Simulation summary

- W-decorated Σ3 (111)[1-10] STGB of BCC Mo, on Mo sites, solute coverage 1.45 atoms/nm²: PBEsol + Landauer transport (remark: the same calculation in r2SCAN missed its lab check on pure metals' clean boundaries; the solute hardly binds there; the solute's site lies off the boundary plane; may not be converged) specific resistance added to the clean boundary's 0.010 fΩ m², specific resistance 0.783 fΩ m², mean electron reflection probability 49.5 %, Landauer conductance per area 0.6325 ×10¹⁵ S/m²
- chlorine-containing Σ = 3 (112)[1-10] symmetrical tilt boundary in face-centred cubic Cu, on Cu sites, solute coverage 6.39 atoms/nm²: r²SCAN + Landauer transport (remark: this method missed its lab check on pure metals' clean boundaries; the solute changed the boundary's structure; may not be converged) specific resistance added to the clean boundary's 0.892 fΩ m², specific resistance 0.997 fΩ m², mean electron reflection probability 52.9 %, Landauer conductance per area 0.5306 ×10¹⁵ S/m²
- Cu guest atoms at the symmetric (10-11)[1-210] tilt boundary of hcp Ru, on Ru sites, solute coverage 1.52 atoms/nm²: r²SCAN + Landauer transport (remark: this method missed its lab check on pure metals' clean boundaries; may not be converged) specific resistance added to the clean boundary's 0.137 fΩ m², specific resistance 0.421 fΩ m², mean electron reflection probability 40.6 %, Landauer conductance per area 0.9647 ×10¹⁵ S/m²